First-principles data

* amorphous SiO2 with a surface OH density of 4.1 nm⁻², band of the torsion of OH bonded to Si (one mode per cell) at the reacting site after the step O-H* + O-Hf(OH)3* → (O)2Hf(OH)2* + H2O (earlier: HfCl4 binds at O-H and loses Cl as HCl, then H2O replaces the grafted group's Cl with OH, releasing HCl (three times)), 1.5 nm² per periodic cell: PBEsol (remark: not checked against measurements; one small patch, and a learned potential made the glass; the product may have lower forms) absolute IR intensity A per cell (E-field perpendicular to the surface) 20 km/mol